Calculated properties

Formula, Space group, Method, Electronic density of states at the Fermi level N(E_F) [per eV per atom]
ErCuPb, P63mc, r2SCAN, 0.12